Formula & System & Method & Remark & Result \\
\hline
methylated amorphous SiO₂ as a model for SiOCH, with 2.8 Si–CH₃ nm⁻² and 1.4 OH nm⁻² & reaction O-H* + MoO2Br2 → O-MoO2Br* + HBr, cell footprint 1.45 nm², gas pressure set to 10 Pa & transition-state theory on ωB97M-V//r2SCAN+rVV10 & not checked against measurements; one patch of a glass that a learned potential made; the slab may have a lower form & Arrhenius activation energy of desorption of the gaseous product (250 °C) 0.23 eV; log10 of the rate constant of desorption of the gaseous product in s⁻¹ (250 °C) 12.5 \\
amorphous HfO2 with 6.7 OH per nm² & reaction [C4H4N]* + HfCp(NMe2)3 → NMe2* + [C4H4N]Hf(C5H5)(NMe2)2 (HfCp(NMe2)3 = (cyclopentadienyl)tris(dimethylamido)hafnium) at a full inhibitor layer of pyrrole (bound by pyrrole + OH* → C4H4N* + H2O; 3.3 per nm²), less one molecule per cell,, 1.19 nm² cell, gas at 10 Pa & transition-state theory on r2SCAN+rVV10 & not checked against measurements; one patch of a glass that a learned potential made; with estimated vibrations & Arrhenius activation energy of desorption of the gaseous product (250 °C) 1.14 eV; log10 of the prefactor of desorption of the gaseous product in s⁻¹ (250 °C) 20.3; log10 of the rate constant of desorption of the gaseous product in s⁻¹ (250 °C) 9.4 \\
amorphous Si₃N₄ surface with 4.3 NH₂ nm⁻² and 4.3 NH nm⁻² & reaction N-H* + Ru(EtCp)2 → N-Ru(EtCp)* + EtCpH (Ru(EtCp)2 = bis(ethylcyclopentadienyl)ruthenium) at a full inhibitor layer of butylamine (bound by BuNH2 → C4H11N*; 1.7 per nm²), cell footprint 1.16 nm², gas pressure set to 10 Pa & transition-state theory on r2SCAN+rVV10 & not checked against measurements; its edge-sharing tetrahedra may be unusually reactive; one patch of a glass that a learned potential made; the slab has a lower form; with estimated vibrations & Arrhenius activation energy of desorption of the gaseous product (250 °C) 0.84 eV; log10 of the prefactor of desorption of the gaseous product in s⁻¹ (250 °C) 18.4; log10 of the rate constant of desorption of the gaseous product in s⁻¹ (250 °C) 10.3 \\